DFT results

At the PBEsol level, V randomly substituted for Ni in Ni1 Si1 (space group Pnma) (24% Ni-site defects, equivalent to 12.0 in every 100 lattice sites, spins initialized ferromagnetically) (remark: a cell changed shape, which a film might not allow) shows a typical nearest-neighbour V–V separation of 2.60 Å, a typical shortest V–Ni distance for each V atom of 2.69 Å, a typical shortest V–Si distance for each V atom of 2.38 Å, a typical nearest-neighbour Ni–Ni separation of 2.68 Å, a typical shortest Ni–Si distance for each Ni atom of 2.29 Å and a typical nearest-neighbour Si–Si separation of 2.55 Å.